a single V atom adsorbed on Au(111) was studied in transition-state theory on PBEsol with r²SCAN+rVV10's prefactor (remark: the same calculation in r2SCAN+rVV10 missed its lab check on barriers; only a scale, as the barrier is under 3 kT), where its Γ_hop per path in the easiest direction at 25 °C equals 4e+11 s⁻¹, its Γ_hop per path in the easiest direction at 100 °C equals 5.8e+11 s⁻¹, its Γ_hop per path in the easiest direction at 250 °C equals 8.9e+11 s⁻¹ and its Γ_hop per path in the easiest direction at 400 °C equals 1.1e+12 s⁻¹.
Within transition-state theory on PBEsol with r²SCAN+rVV10's prefactor, a single Ti adatom on Cu(100) under 3% of biaxial tension (remark: not checked against measurements) is found to have a Γ_hop per path in the easiest direction at 25 °C of 650 s⁻¹, a Γ_hop per path in the easiest direction at 100 °C of 58000 s⁻¹, a Γ_hop per path in the easiest direction at 250 °C of 9.8e+06 s⁻¹ and a Γ_hop per path in the easiest direction at 400 °C of 1.7e+08 s⁻¹.
a single Fe adatom on Pt(100) was studied in transition-state theory on RPBE with r²SCAN+rVV10's prefactor (remark: the same calculation in r2SCAN+rVV10 missed its lab check on barriers), where its Γ_hop per path in the easiest direction at 25 °C equals 1e-06 s⁻¹, its Γ_hop per path in the easiest direction at 100 °C equals 0.0057 s⁻¹, its Γ_hop per path in the easiest direction at 250 °C equals 110 s⁻¹ and its Γ_hop per path in the easiest direction at 400 °C equals 25000 s⁻¹.
a single Cr adatom on θ-TaN(0001) carrying a complete NH layer on the next N sites was studied in transition-state theory on rev-vdW-DF2 (remark: the same calculation in r2SCAN+rVV10 missed its lab check on barriers; an idealized termination; the prefactor is assumed, and may be tenfold off), where its Γ_hop per path in the easiest direction at 25 °C equals 1.2e-09 s⁻¹, its Γ_hop per path in the easiest direction at 100 °C equals 3.4e-05 s⁻¹, its Γ_hop per path in the easiest direction at 250 °C equals 4.6 s⁻¹ and its Γ_hop per path in the easiest direction at 400 °C equals 3400 s⁻¹.
one adsorbed In atom on the bare (110) surface of RuAl was studied in transition-state theory on r²SCAN+rVV10 with rev-vdW-DF2's prefactor (remark: this method missed its lab check on barriers; the program warned about an electronic state; the slab's magnetism may be an artefact), where its Γ_hop per path in the easiest direction at 25 °C equals 1.5e+06 s⁻¹, its Γ_hop per path in the easiest direction at 100 °C equals 2.9e+07 s⁻¹, its Γ_hop per path in the easiest direction at 250 °C equals 8.4e+08 s⁻¹ and its Γ_hop per path in the easiest direction at 400 °C equals 5.4e+09 s⁻¹.
a single Cu adatom on Ag(111) under 1.5% of biaxial compression was studied in transition-state theory on r²SCAN+rVV10 (remark: not checked against measurements; only a scale, as the barrier is under 3 kT), where its Γ_hop per path in the easiest direction at 25 °C equals 1.1e+11 s⁻¹, its Γ_hop per path in the easiest direction at 100 °C equals 1.9e+11 s⁻¹, its Γ_hop per path in the easiest direction at 250 °C equals 3.8e+11 s⁻¹ and its Γ_hop per path in the easiest direction at 400 °C equals 5.5e+11 s⁻¹.
Within transition-state theory on r²SCAN+rVV10, a single Pt atom adsorbed on monolayer 1T-PtSe2 (remark: this method missed its lab check on barriers; only a scale, as the barrier is under 3 kT) is found to have a Γ_hop per path in the easiest direction at 100 °C of 7.6e+10 s⁻¹, a Γ_hop per path in the easiest direction at 250 °C of 1.7e+11 s⁻¹ and a Γ_hop per path in the easiest direction at 400 °C of 2.7e+11 s⁻¹.
one adsorbed Bi atom on the bare (110) surface of GaAs was studied in transition-state theory on PBEsol with r²SCAN+rVV10's prefactor (remark: the same calculation in r2SCAN+rVV10 missed its lab check on barriers), where its Γ_hop per path in the easiest direction at 25 °C equals 1.9e+07 s⁻¹, its Γ_hop per path in the easiest direction at 100 °C equals 1.9e+08 s⁻¹, its Γ_hop per path in the easiest direction at 250 °C equals 2.4e+09 s⁻¹ and its Γ_hop per path in the easiest direction at 400 °C equals 1e+10 s⁻¹.
Within transition-state theory on r²SCAN+rVV10 with PBEsol's prefactor, a single Au adatom on 1.5% biaxially tensile-strained Ti(0001) (remark: not checked against measurements) is found to have a Γ_hop per path in the easiest direction at 25 °C of 1.9e+10 s⁻¹ and a Γ_hop per path in the easiest direction at 100 °C of 4.7e+10 s⁻¹.
Within transition-state theory on rev-vdW-DF2 with r²SCAN+rVV10's prefactor, a single Ge atom adsorbed on monolayer 1T-ZrS2 (remark: the same calculation in r2SCAN+rVV10 missed its lab check on barriers) is found to have a Γ_hop per path in the easiest direction at 25 °C of 11000 s⁻¹, a Γ_hop per path in the easiest direction at 100 °C of 540000 s⁻¹, a Γ_hop per path in the easiest direction at 250 °C of 4.8e+07 s⁻¹ and a Γ_hop per path in the easiest direction at 400 °C of 5.8e+08 s⁻¹.
the W monomer on a monolayer of Ru strained pseudomorphically to Mo(110) was studied in transition-state theory on RPBE (remark: not checked against measurements; probably depends on the cell's size; the added element's arrangement is assumed; the prefactor is assumed, and may be tenfold off), where its Γ_hop per path in the easiest direction at 25 °C equals 15 s⁻¹, its Γ_hop per path in the easiest direction at 100 °C equals 4100 s⁻¹, its Γ_hop per path in the easiest direction at 250 °C equals 2.6e+06 s⁻¹ and its Γ_hop per path in the easiest direction at 400 °C equals 1e+08 s⁻¹.
a single Au adatom on monolayer 1T-HfSe2 was studied in transition-state theory on r²SCAN+rVV10 (remark: this method missed its lab check on barriers; may depend on the cell and k-mesh), where its Γ_hop per path in the easiest direction at 25 °C equals 2.6e+09 s⁻¹, its Γ_hop per path in the easiest direction at 100 °C equals 1e+10 s⁻¹, its Γ_hop per path in the easiest direction at 250 °C equals 4.8e+10 s⁻¹ and its Γ_hop per path in the easiest direction at 400 °C equals 1.1e+11 s⁻¹.
Within transition-state theory on HSE06//r²SCAN+rVV10 with r²SCAN+rVV10's prefactor, O_1 on monolayer MoTe2 (remark: the same calculation in r2SCAN+rVV10 missed its lab check on barriers) is found to have a Γ_hop per path in the easiest direction at 25 °C of 9.7e-06 s⁻¹, a Γ_hop per path in the easiest direction at 100 °C of 0.032 s⁻¹, a Γ_hop per path in the easiest direction at 250 °C of 340 s⁻¹ and a Γ_hop per path in the easiest direction at 400 °C of 59000 s⁻¹.
Within transition-state theory on PBEsol, one Co atom adsorbed on two Ru monolayers grown pseudomorphically on Rh(111) (remark: not checked against measurements; the added element's arrangement is assumed) is found to have a Γ_hop per path in the easiest direction at 25 °C of 1.1e+07 s⁻¹, a Γ_hop per path in the easiest direction at 100 °C of 1.4e+08 s⁻¹, a Γ_hop per path in the easiest direction at 250 °C of 2.5e+09 s⁻¹ and a Γ_hop per path in the easiest direction at 400 °C of 1.3e+10 s⁻¹.
a single Hf adatom on bare MgO(100) was studied in transition-state theory on PBEsol with r²SCAN+rVV10's prefactor (remark: the same calculation in r2SCAN+rVV10 missed its lab check on barriers; the program warned about an electronic state; assumes that the spin changes freely along the path), where its Γ_hop per path in the easiest direction at 25 °C equals 0.087 s⁻¹, its Γ_hop per path in the easiest direction at 100 °C equals 40 s⁻¹, its Γ_hop per path in the easiest direction at 250 °C equals 44000 s⁻¹ and its Γ_hop per path in the easiest direction at 400 °C equals 2.1e+06 s⁻¹.
Within transition-state theory on RPBE with r²SCAN+rVV10's prefactor, a lone Co adatom on 3% biaxially compressed Ta(110) (remark: not checked against measurements; functionals disagree on its spin) is found to have a Γ_hop per path in the easiest direction at 25 °C of 13000 s⁻¹, a Γ_hop per path in the easiest direction at 100 °C of 610000 s⁻¹, a Γ_hop per path in the easiest direction at 250 °C of 4.8e+07 s⁻¹ and a Γ_hop per path in the easiest direction at 400 °C of 5.4e+08 s⁻¹.
a single Na adatom on W(100) was studied in transition-state theory on RPBE with r²SCAN+rVV10's prefactor (remark: the same calculation in r2SCAN+rVV10 missed its lab check on barriers), where its Γ_hop per path in the easiest direction at 25 °C equals 9.2e+09 s⁻¹, its Γ_hop per path in the easiest direction at 100 °C equals 2.7e+10 s⁻¹ and its Γ_hop per path in the easiest direction at 250 °C equals 8.9e+10 s⁻¹.
a single Ag adatom on diamond(111) passivated by one H per top-layer C atom was studied in transition-state theory on PBEsol (remark: the same calculation in r2SCAN+rVV10 missed its lab check on barriers; a barrier under about 0.01 eV isn't resolved; the prefactor is assumed, and may be tenfold off; only a scale, as the barrier is under 3 kT), where its Γ_hop per path in the easiest direction at 25 °C equals 4.7e+12 s⁻¹, its Γ_hop per path in the easiest direction at 100 °C equals 6.3e+12 s⁻¹, its Γ_hop per path in the easiest direction at 250 °C equals 9.3e+12 s⁻¹ and its Γ_hop per path in the easiest direction at 400 °C equals 1.2e+13 s⁻¹.
a single Mn adatom on the Re(0001) surface was studied in transition-state theory on PBEsol with r²SCAN+rVV10's prefactor (remark: the same calculation in r2SCAN+rVV10 missed its lab check on barriers), where its Γ_hop per path in the easiest direction at 25 °C equals 4.8e+10 s⁻¹.
Within transition-state theory on PBEsol with r²SCAN+rVV10's prefactor, a single Ni adatom on 1.5% biaxially tensile-strained Ir(111) (remark: not checked against measurements; functionals disagree on its spin) is found to have a Γ_hop per path in the easiest direction at 25 °C of 8.9e+07 s⁻¹, a Γ_hop per path in the easiest direction at 100 °C of 7.3e+08 s⁻¹, a Γ_hop per path in the easiest direction at 250 °C of 8.1e+09 s⁻¹ and a Γ_hop per path in the easiest direction at 400 °C of 3.1e+10 s⁻¹.
a single H atom adsorbed on monolayer 1T-PtS2 was studied in transition-state theory on HSE06//r²SCAN+rVV10 (remark: the same calculation in r2SCAN+rVV10 missed its lab check on barriers; the prefactor is assumed, and may be tenfold off), where its Γ_hop per path in the easiest direction at 25 °C equals 0.0011 s⁻¹, its Γ_hop per path in the easiest direction at 100 °C equals 2.1 s⁻¹, its Γ_hop per path in the easiest direction at 250 °C equals 12000 s⁻¹ and its Γ_hop per path in the easiest direction at 400 °C equals 1.5e+06 s⁻¹.
Within transition-state theory on rev-vdW-DF2 with r²SCAN+rVV10's prefactor, a single Pd adatom on bare CoSi2(111), ending in a Si-Co-Si trilayer (remark: the same calculation in r2SCAN+rVV10 missed its lab check on barriers) is found to have a Γ_hop per path in the easiest direction at 25 °C of 6.2e-05 s⁻¹, a Γ_hop per path in the easiest direction at 100 °C of 0.16 s⁻¹, a Γ_hop per path in the easiest direction at 250 °C of 1200 s⁻¹ and a Γ_hop per path in the easiest direction at 400 °C of 170000 s⁻¹.
a single Cr adatom on the Pd(111) surface was studied in transition-state theory on PBEsol (remark: the same calculation in r2SCAN+rVV10 missed its lab check on barriers), where its Γ_hop per path in the easiest direction at 25 °C equals 1e+11 s⁻¹.
Within transition-state theory on rev-vdW-DF2 with r²SCAN+rVV10's prefactor, a single Ge adatom on bare α-Al2O3(0001) (remark: the same calculation in r2SCAN+rVV10 missed its lab check on barriers) is found to have a Γ_hop per path in the easiest direction at 25 °C of 1.7e+06 s⁻¹, a Γ_hop per path in the easiest direction at 100 °C of 2.8e+07 s⁻¹, a Γ_hop per path in the easiest direction at 250 °C of 7e+08 s⁻¹ and a Γ_hop per path in the easiest direction at 400 °C of 4.2e+09 s⁻¹.
a single Pd adatom on 1L h-BN was studied in transition-state theory on HSE06//r²SCAN+rVV10 with r²SCAN+rVV10's prefactor (remark: the same calculation in r2SCAN+rVV10 missed its lab check on barriers), where its Γ_hop per path in the easiest direction at 25 °C equals 4.6e+09 s⁻¹, its Γ_hop per path in the easiest direction at 100 °C equals 1.5e+10 s⁻¹ and its Γ_hop per path in the easiest direction at 250 °C equals 5.4e+10 s⁻¹.
Within transition-state theory on rev-vdW-DF2 with r²SCAN+rVV10's prefactor, a single Zn atom adsorbed on monolayer 1T-SnS2 (remark: the same calculation in r2SCAN+rVV10 missed its lab check on barriers) is found to have a Γ_hop per path in the easiest direction at 25 °C of 0.042 s⁻¹, a Γ_hop per path in the easiest direction at 100 °C of 29 s⁻¹, a Γ_hop per path in the easiest direction at 250 °C of 51000 s⁻¹ and a Γ_hop per path in the easiest direction at 400 °C of 3.2e+06 s⁻¹.
Within transition-state theory on RPBE with r²SCAN+rVV10's prefactor, a single Pd adatom on bare NiAl(110) (remark: the same calculation in r2SCAN+rVV10 missed its lab check on barriers) is found to have a Γ_hop per path in the easiest direction at 25 °C of 2e+07 s⁻¹, a Γ_hop per path in the easiest direction at 100 °C of 2e+08 s⁻¹, a Γ_hop per path in the easiest direction at 250 °C of 2.9e+09 s⁻¹ and a Γ_hop per path in the easiest direction at 400 °C of 1.3e+10 s⁻¹.
Within transition-state theory on HSE06//r²SCAN+rVV10 with r²SCAN+rVV10's prefactor, Na_1 on monolayer MoSe2 (remark: the same calculation in r2SCAN+rVV10 missed its lab check on barriers) is found to have a Γ_hop per path in the easiest direction at 25 °C of 2.6e+10 s⁻¹ and a Γ_hop per path in the easiest direction at 100 °C of 6.6e+10 s⁻¹.
Within transition-state theory on rev-vdW-DF2 with r²SCAN+rVV10's prefactor, one adsorbed Ga atom on the bare (100) surface of TiN (remark: the same calculation in r2SCAN+rVV10 missed its lab check on barriers; the program warned about an electronic state) is found to have a Γ_hop per path in the easiest direction at 25 °C of 1.6e+07 s⁻¹, a Γ_hop per path in the easiest direction at 100 °C of 1.6e+08 s⁻¹, a Γ_hop per path in the easiest direction at 250 °C of 2.4e+09 s⁻¹ and a Γ_hop per path in the easiest direction at 400 °C of 1e+10 s⁻¹.
a single Si adatom on the Mg(0001) surface was studied in transition-state theory on RPBE with r²SCAN+rVV10's prefactor (remark: the same calculation in r2SCAN+rVV10 missed its lab check on barriers; only a scale, as the barrier is under 3 kT), where its Γ_hop per path in the easiest direction at 400 °C equals 4.3e+11 s⁻¹.
Within transition-state theory on HSE06//r²SCAN+rVV10 with r²SCAN+rVV10's prefactor, one adsorbed Ge atom on the bare (110) surface of InAs (remark: the same calculation in r2SCAN+rVV10 missed its lab check on barriers) is found to have a Γ_hop per path in the easiest direction at 25 °C of 28000 s⁻¹, a Γ_hop per path in the easiest direction at 100 °C of 1.3e+06 s⁻¹, a Γ_hop per path in the easiest direction at 250 °C of 1.1e+08 s⁻¹ and a Γ_hop per path in the easiest direction at 400 °C of 1.2e+09 s⁻¹.
Within transition-state theory on r²SCAN+rVV10, a single Zn adatom on the Os(0001) surface (remark: this method missed its lab check on barriers) is found to have a Γ_hop per path in the easiest direction at 25 °C of 1e+10 s⁻¹, a Γ_hop per path in the easiest direction at 100 °C of 2.9e+10 s⁻¹ and a Γ_hop per path in the easiest direction at 250 °C of 9.9e+10 s⁻¹.